Simulation summary

| crystal | space group | method | result |
|---|---|---|---|
| Au2CaBa | Amm2, No. 38 | DFT (r2SCAN) | ε2^inter(3 eV) 7.8; ε2^inter(5 eV) 6.1 |
| Zn12Ag3Hf | P4/mmm, No. 123 | DFT (r2SCAN) | ε2^inter(0.5 eV) 96; ε2^inter(0.75 eV) 68; ε2^inter(1 eV) 52; ε2^inter(1.25 eV) 55; ε2^inter(1.5 eV) 41; ε2^inter(2 eV) 25 |
| Zn2Au4AgSi | R-3m, No. 166 | DFT (r2SCAN) | ε2^inter(0.5 eV) 107; ε2^inter(0.75 eV) 69; ε2^inter(1 eV) 44; ε2^inter(1.25 eV) 32; ε2^inter(1.5 eV) 25; ε2^inter(2 eV) 14 |
| IrYPO | P4/nmm, No. 129 | DFT (r2SCAN) | ε2^inter(3 eV) 9.0; ε2^inter(5 eV) 5.5 |
| CoAl12 | Im-3 | DFT (r2SCAN) | ε2^inter(0.5 eV) 138; ε2^inter(0.75 eV) 80; ε2^inter(1 eV) 71; ε2^inter(1.25 eV) 74; ε2^inter(1.5 eV) 79; ε2^inter(2 eV) 41 |
| ZrNi2Si | Cmcm, No. 63 | DFT (r2SCAN) | ε2^inter(0.5 eV) 36; ε2^inter(0.75 eV) 30; ε2^inter(1 eV) 21; ε2^inter(1.25 eV) 31; ε2^inter(1.5 eV) 33; ε2^inter(2 eV) 23 |
| Ca2Rh2In3 | C2/m | DFT (r2SCAN) | ε2^inter(0.5 eV) 53; ε2^inter(0.75 eV) 40; ε2^inter(1 eV) 33; ε2^inter(1.25 eV) 25; ε2^inter(1.5 eV) 17; ε2^inter(2 eV) 16 |
| PdGe2 | Fm-3m, No. 225 | DFT (r2SCAN) | ε2^inter(0.5 eV) 38; ε2^inter(0.75 eV) 36; ε2^inter(1 eV) 29; ε2^inter(1.25 eV) 21; ε2^inter(1.5 eV) 21; ε2^inter(2 eV) 23 |
| Pt2La2Sr | P4/mbm, No. 127 | DFT (r2SCAN) | ε2^inter(0.5 eV) 73; ε2^inter(0.75 eV) 45; ε2^inter(1 eV) 34; ε2^inter(1.25 eV) 29; ε2^inter(1.5 eV) 21; ε2^inter(2 eV) 11 |
| In4AgSr | Cmcm, No. 63 | DFT (r2SCAN) | ε2^inter(0.5 eV) 114; ε2^inter(0.75 eV) 79; ε2^inter(1 eV) 64; ε2^inter(1.25 eV) 48; ε2^inter(1.5 eV) 37; ε2^inter(2 eV) 20 |
| Au5Cu4Mn | P4/mmm, No. 123 | DFT (r2SCAN) | ε2^inter(3 eV) 6.7; ε2^inter(5 eV) 4.5 |
| ZnCu3La2 | Fmmm, No. 69 | DFT (r2SCAN) | ε2^inter(0.5 eV) 71; ε2^inter(0.75 eV) 63; ε2^inter(1 eV) 51; ε2^inter(1.25 eV) 37; ε2^inter(1.5 eV) 21; ε2^inter(2 eV) 6.8 |